Si dangling bond backed by two O and one Si near the SiO2/Si(001) interface (model 2), 0.9 Å into the amorphous SiO2 from interface 1, total charge 0, reaction: Si-H + H2O → Si-OH + H2 | r²SCAN + transition-state theory with a kT/h prefactor (remark: one path at one site in one model; not checked against measurements) | base-10 logarithm of the zero-point-corrected forward rate in s⁻¹ at 125 °C -3.8 | base-10 logarithm of the zero-point-corrected forward rate in s⁻¹ at 400 °C 3.3